* cubic RuFeIrSi(1 1 0) slab (space group F-43m), 6.2 Å thick film: PBEsol+DMFT computed band-gap energy 0.0 eV
* tetragonal Sr₄GeS₅ (space group I4), In-for-Sr substitution, site fraction 1/16: GW (G₀W₀@r²SCAN) (remark: doubtful: the cells may differ in a second way, such as a distortion that only some of them made, so their differences needn't come from the stated change) computed largest gap near E_F 1.309 eV, computed gap between the highest occupied and lowest unoccupied levels 1.309 eV
* tetragonal Ti₅Cu₃ (space group P4/mmm), Mg-for-Ti substitution (site 2 of 3), site fraction 1/20: HSE06 hybrid DFT substitution energy E_sub 1.1 eV
* MgSc₂SnO₆, (10-10) film, thickness t ≈ 9 Å (ordered-cell indices): DFT-LDA valence band maximum below the vacuum level 5.7 eV
* monoclinic MgGaAs(1 0 0) slab (space group C2), 14.8 Å thick film: HSE06 hybrid DFT computed minimum direct band gap 0.590 eV
* monoclinic Co₂Pt₂Cu₃(0 0 1) slab (space group C2/m), 11.9 Å thick film: DFT (PBEsol) work function Φ 4.5 eV
* hexagonal nickel carbide (space group P6₃22): r²SCAN-L average DOS within approximately ±0.4 eV of the Fermi level 0.685 states/eV per atom
* orthorhombic YAu(1 0 0) slab (space group Cmcm), 9.2 Å thick film: r2SCAN meta-GGA work function Φ 3.2 eV
* IrRhAl₄, (010) film, thickness ≈ 7 Å, indices referred to the ordered cell, Pt substituted for the outermost Al: PBEsol+DMFT computed band-gap energy 0.0 eV
* tetragonal Ni₃AuZn₂ (space group P4/mmm): DFT (PBEsol) bulk modulus K 181 GPa
* Sc2MnRh3 (space group P-3m1): DFT (PBEsol) atomic volume 15 Å3/atom
* tetragonal Pd₈Te(1 0 0) slab (space group I4/mmm), 8.3 Å thick film: r²SCAN+SOC average DOS within approximately ±0.2 eV of the Fermi level 1.109 states/eV per atom